Simulation summary

Formula & Space group & Method & Remark & Result \\
\hline
(NO2)OsF6 & Cmmm & r²SCAN+rVV10 & - & formation energy from the elements -1.49 eV per atom \\
Os$_{4}$Sr$_{11}$O$_{24}$ & C2/c & r²SCAN shifted to the HSE06 gap & - & index of refraction at 3° to the a-axis for a wavelength of 589 nm 2.09; n (E ∥ b, λ = 589 nm) 2.29; n (λ = 589 nm, E nearly ⊥ ab) 2.37 \\
Zn$_{3}$ZrMg & Cmcm & r2SCAN & - & real part of the dielectric function at 633 nm -3.8; imaginary relative permittivity (2nk) at 633 nm 23 \\
Rh$_{5}$RuB$_{4}$ & C2/m & r2SCAN & - & bare conduction-electron plasma energy E$_{p}$ 4.72 eV; minimum unscreened plasma energy over polarizations 3.99 eV; localised surface plasmon Q factor (−ε$_{1}$/ε$_{2}$) for 633 nm light 0.29; solar energy absorption of an opaque layer 38 %; fraction of daylight transmitted by a 10-nm-thick film 28 %; energy width ΔE of the hyperbolic window 0.00 eV \\
BaAlTaO5 & C2/c & r2SCAN & elastically unstable & calculated density 6.26 g/cm^3 \\
CuPtBa & P$\bar{6}$m2 & r2SCAN & - & Ba-5d N(E$_{F}$) per eV per Ba atom 0.28; Pt-5d N(E$_{F}$) per eV per Pt atom 0.25; Cu-3d N(E$_{F}$) per eV per Cu atom 0.17 \\
PtLa$_{2}$Si$_{3}$ & P6/mmm & r2SCAN & - & Si–Si nearest-neighbor distance 2.38 Å; Pt–Si nearest-neighbor distance 2.40 Å; La–Pt nearest-neighbor distance 3.26 Å; La–Si nearest-neighbor distance 3.26 Å \\
Ir$_{2}$Rh$_{4}$Sc$_{2}$C & I4/mmm & r2SCAN & - & stiffness coefficient c$_{11}$ 394 GPa; stiffness coefficient c$_{12}$ 140 GPa; stiffness coefficient c$_{13}$ 179 GPa; stiffness coefficient c$_{33}$ 386 GPa; stiffness coefficient c$_{44}$ 141 GPa; stiffness coefficient c$_{66}$ 96.6 GPa \\
La8CoRuPt2 & P2/m & r2SCAN & metallic, and in good metals electrons carry most of the heat & B/G 2.87; longitudinal speed of sound 2.19 km s⁻¹; transverse elastic wave velocity v$_{t}$ 1.07 km s⁻¹; average sound velocity 1.20 km s⁻¹; T$_{D}$ 112 K; amorphous limit of the lattice thermal conductivity 0.24 W m-1 K-1 \\
Li$_{3}$BrCl$_{2}$ & Fdd2 & HSE06 & - & calculated E$_{gap}$ 6.63 eV \\
HfTa5 & Cmmm & r2SCAN & - & reflectance at a wavelength of 450 nm 38 %; reflectance at a wavelength of 550 nm 39 %; reflectance at a wavelength of 633 nm 65 %; reflectance at a wavelength of 650 nm 69 % \\
Au$_{2}$BaGeSeS$_{3}$ & P1 & r²SCAN+rVV10 & - & barium 5p occupation number per atom 6.0; Ba 5p-band center vs. VBM (occupied states) -13.43 eV; gold 5d occupation number per atom 9.6; Au 5d-band center vs. VBM (occupied states) -3.66 eV; germanium 4s occupation number per atom 1.2; Ge 4s-band center vs. VBM (occupied states) -10.79 eV \\
CaLa2FeO6 & C2/m & r²SCAN+U & - & largest sphere-integrated spin magnetic moment 3.31 Bohr magnetons \\
SrNb6O16 & Amm2 & r²SCAN shifted to the HSE06 gap & - & direct-transition absorption onset at α = 1 × 10⁴ cm⁻¹ 3.89 eV; calculated absorption onset energy minus bandgap 0.76 eV; direct-transition absorption onset at α = 10 × 10⁴ cm⁻¹ 4.12 eV; direct contribution to the absorption coefficient at 589 nm 0.00 per μm; ideal solar cell efficiency η (thickness L = 0.5 μm, direct absorption) 0.1 % \\
rhombohedral Tb₇CoI₁₂ & R3̄, rhombohedral & r²SCAN+rVV10 & 4f levels left out & hydrostatic pressure coefficient of the energy gap -123 meV/GPa; calculated hydrostatic deformation potential of the gap (dE_g/dlnV) 2.66 eV; calculated volume deformation potential of the minimum direct band gap 2.48 eV; B 21.6 GPa \\
Al2(Se2O5)(SeO3)2 & Pc & r2SCAN & - & electron band mass 7.90 m_0 \\
C$_{16}$H$_{16}$CuN$_{2}$O$_{10}$ & P$\bar{1}$ & r²SCAN+rVV10 & - & electron band mass 15.00 m_0 \\
AmAgRb$_{2}$Br$_{6}$ & C2/m & HSE06 & - & calculated smallest direct gap 1.92 eV \\
Rh$_{2}$PtNa$_{2}$Se$_{6}$ & C2/m & r2SCAN & - & Rh–Se nearest-neighbor distance 2.49 Å; Pt–Se nearest-neighbor distance 2.52 Å; Na–Se nearest-neighbor distance 2.99 Å \\
GaRbPH & P3m1 & r²SCAN shifted to the HSE06 gap & - & n(E ⊥ c) at 589 nm 2.77; refractive index at 589 nm for light polarized along c 2.32 \\
Ga$_{2}$Au$_{2}$AgBa & P$\bar{3}$m1 & r2SCAN & metallic, and in good metals electrons carry most of the heat & B/G 2.75; longitudinal speed of sound 3.28 km s⁻¹; transverse elastic wave velocity v$_{t}$ 1.62 km s⁻¹; average sound velocity 1.82 km s⁻¹; T$_{D}$ 192 K; amorphous limit of the lattice thermal conductivity 0.45 W m-1 K-1 \\
AgSrAsO$_{4}$ & Imma & r2SCAN & - & energy above the convex hull 90 meV/atom; cohesive energy per atom 4.46 eV per atom; calculated density 5.40 g/cm^3 \\
ScAg$_{3}$Y$_{2}$Te$_{6}$ & C2/m & r²SCAN+rVV10 & - & stiffness coefficient c$_{44}$ 13.5 GPa; stiffness coefficient c$_{55}$ 22.2 GPa; stiffness coefficient c$_{66}$ 15.0 GPa; stiffness coefficient c$_{15}$ 3.2 GPa; stiffness coefficient c$_{25}$ -1.1 GPa; stiffness coefficient c$_{35}$ 2.3 GPa \\
Ga$_{3}$Sc$_{4}$Si & Pmm2 & r2SCAN & - & mean Sc Bader volume 12.5 Å³; mean Ga Bader volume 26.2 Å³; mean Si Bader volume 27.2 Å³ \\
ZnCo$_{2}$Zr & Fm$\bar{3}$m & r2SCAN & - & colour parameter L* 77; color coordinate a* 2; colour coordinate b* -2; colour coordinate C* (CIELAB) 3 \\
C$_{15}$H$_{19}$CuN$_{3}$O$_{2}$ & P$\bar{1}$ & r²SCAN+rVV10 & - & carbon 2p occupation number per atom 2.8; C 2p-band center vs. VBM (occupied states) -6.18 eV; oxygen 2p occupation number per atom 4.6; O 2p-band center vs. VBM (occupied states) -4.40 eV \\
CoAsTe & P2$_{1}$3 & r2SCAN & - & EFG tensor eigenvalue V$_{zz}$ for Co -4.00 ×10²¹ V/m²; quadrupole asymmetry parameter for cobalt 0.00; Co quadrupolar coupling constant C$_{Q}$ (absolute value) 40.7 MHz; highest Co NQR frequency 8.72 MHz; EFG tensor eigenvalue V$_{zz}$ for As 18.4 ×10²¹ V/m²; quadrupole asymmetry parameter for arsenic 0.00 \\
MoNb$_{6}$ & C2/m & r2SCAN & - & DOS(E$_{F}$) 1.18 per eV per atom \\
BiAgO$_{2}$ & P6$_{3}$/mmc & r2SCAN & - & bulk modulus B$_{0}$ 99 GPa \\
Mo$_{8}$W & I4/mmm & r2SCAN & - & DOS at the Fermi level (SOC included) 0.56 per eV per atom \\
Cs2AcScTe4 & P2/m & r²SCAN+rVV10 & - & conduction-band effective mass along b 0.48 m_0; electron eff. mass (6° off the (100) normal) 0.77 m_0; electron mass 6° off the c-axis 1.1 m_0 \\
K3V(O2)4 & I-42m & r2SCAN & - & valence-band separation E$_{v1}$ − E$_{v2}$ 0.16 eV \\